First-principles data

Measurements on TiO2 (anatase, I41/amd) find an ionisation energy of 7.3 eV (valence band maximum relative to vacuum). PBE gives the (110) surface of anatase TiO2 (I41/amd) (8.0 Å film) a VBM depth below vacuum of 6.92 eV.
PBE gives InAlSbAs (P3m1) a lattice constant a of 4.378 angstrom, a length of lattice vector c of 7.182 angstrom, a mass per unit volume of 4.715 g cm⁻³, a ⟨d_NN⟩ of 2.589 angstrom and a Sb–neighbour distance averaged over the 4 closest atoms of 2.733 angstrom.
PBEsol+D3(BJ) gives the Cs₃F₂H (0 0 1) surface (Immm, orthorhombic) (film thickness 12.8 Å) a VBM depth below vacuum of 3.19 eV.
PBEsol predicts that ordered Si₀.₅Ge₀.₅ (Pmma, orthorhombic) (remark: doubtful: it includes the strain energy of another functional's geometry) has a formation enthalpy of 0.02 eV atom⁻¹.
PBE+D3 gives a neutral Ga-on-In antisite (site 3 of 3) in In3GaSe4 (P3m1) (32-atom cell) a calculated maximum gap around the Fermi energy of 0.299 eV and a calculated energy gap between occupied and unoccupied states of 0.299 eV.
r2SCAN gives the Bi_S defect (site 1 of 2) in ordered HgS₀.₅Se₀.₅ (P3m1, trigonal) (site fraction 1/8) (remark: doubtful: the moment doesn't fit the electron count, so bands are partly filled on this k-mesh) a net spin magnetisation per cell of 0.667 μ_B and a maximum spin magnetic moment on a single atom of 0.122 μ_B.
HSE06@PBE predicts that N substituting for O (next to 2 Zr) in HfZrO4 (P-4m2) (1 in 16) has a calculated maximum gap around the Fermi energy of 3.265 eV, a calculated energy gap between occupied and unoccupied states of 1.659 eV, a net spin magnetisation per cell of 1 μ_B and a maximum spin magnetic moment on a single atom of 0.226 μ_B.
PBEsol gives the neutral V_Al defect (site 1 of 3) in ordered Ga₀.₅Al₁.₅O₃ (R3, rhombohedral) (supercell size: 40 atoms) a net spin magnetisation per cell of 2.999 μ_B and a maximum spin magnetic moment on a single atom of 0.336 μ_B.
r2SCAN+D3(BJ)-ATM predicts that a sheet of PtSeTe (P3m1) (1 layer) (remark: doubtful) has an EA of 3.85 eV.
PBEsol predicts that Al4P2NAs (Pm) has a mixing energy relative to Al₄P₃As and Al₄N₃As in the Amm2 structure of 108.1 meV atom⁻¹.
PBEsol gives the neutral Ti_W defect in O₄TiW (P4̄2₁m, tetragonal) (supercell size: 24 atoms) an average DOS within approximately ±0.4 eV of the Fermi level of 0.431 states/eV per atom.
PBEsol gives the neutral Beᵢ defect in wurtzite BeTe (Be-rich environment, 48 atoms per supercell) a formation enthalpy of 3.65 eV.
TPSS gives InMo₃Se₃ (P6₃/m, hexagonal) (remark: doubtful: it includes the strain energy of another functional's geometry) a formation enthalpy of -0.44 eV atom⁻¹.
Measurements on ITl (Cmcm) find an electron affinity of 3 eV (p-type). PBE0@PBE predicts that the ITl (1 1 0) surface (Fm3̄m, cubic) (film thickness 10.1 Å) has an EA of 2.30 eV.
PBE predicts that the neutral V_Zn defect (12-fold site) in SrZn₁₃ (Fm3̄c, cubic) (supercell size: 28 atoms) has an average DOS within approximately ±0.4 eV of the Fermi level of 0.186 states/eV per atom.
rigid-ion Morse (force field) gives O₄SnTi (Cmmm, orthorhombic) a volume per atom of 11.2 Å^3/atom.